Within PBEsol, the (10-10) surface of Ni5Al (P-62m) (3.7 Å film) is found to have an electronic density of states near the Fermi level (within about 0.2 eV) of 1.388 states/eV per atom, a near-E$_{F}$ spin polarization of -61.49 % and a max. atomic spin moment m$_{s}$ of 0.538 μ_B. The (110) surface of AgCu4Zn5 (P4/mmm) (8.1 Å film) was studied in r2SCAN+SOC (remark: doubtful), where its electronic density of states near the Fermi level (within about 0.2 eV) equals 0.259 states/eV per atom. The (110) surface of Ca2Sn2AsP (P4mm) (8.9 Å film) was studied in PBEsol, where its electronic density of states near the Fermi level (within about 0.2 eV) equals 0.220 states/eV per atom. The (10$\bar{1}$0) face of Fe$_{3}$As (#194) (4.3 Å film) was studied in optB86b-vdW, where its electronic density of states near the Fermi level (within about 0.2 eV) equals 0.906 states/eV per atom, its near-E$_{F}$ spin polarization equals -22.72 % and its max. atomic spin moment m$_{s}$ equals 2.497 μ_B. The (110) face of Hf$_{3}$MoRu$_{2}$ (#123) (4.5 Å film) was studied in r2SCAN+SOC, where its electronic density of states near the Fermi level (within about 0.2 eV) equals 0.791 states/eV per atom. The (001) face of orthorhombic rhodium germanide (12.9 Å film) was studied in optB88-vdW, where its electronic density of states near the Fermi level (within about 0.2 eV) equals 0.462 states/eV per atom. Ni$_{8}$Sb (#139) was studied in GAM, where its electronic density of states near the Fermi level (within about 0.2 eV) equals 1.400 states/eV per atom, its near-E$_{F}$ spin polarization equals -60.59 % and its max. atomic spin moment m$_{s}$ equals 0.437 μ_B. Within r2SCAN, the (101) face of ZrPd$_{2}$Zn$_{2}$ (#127) (10.6 Å film) is found to have an electronic density of states near the Fermi level (within about 0.2 eV) of 0.562 states/eV per atom. The (101) surface of Mg2Y3Sc (P4/mmm) (3.5 Å film) was studied in v2-sregTM, where its electronic density of states near the Fermi level (within about 0.2 eV) equals 2.412 states/eV per atom. Within PBEsol, the (110) face of Hf$_{2}$RuZn (#123) (9.1 Å film) (remark: doubtful) is found to have an electronic density of states near the Fermi level (within about 0.2 eV) of 0.593 states/eV per atom. Zr2Sn (P63/mmc) was studied in PBEsol (remark: doubtful), where its electronic density of states near the Fermi level (within about 0.2 eV) equals 0.392 states/eV per atom. Within r2SCAN, the (10-10) surface of Nb2Cu3Al (P63/mmc) (4.3 Å film) (remark: doubtful) is found to have an electronic density of states near the Fermi level (within about 0.2 eV) of 0.645 states/eV per atom.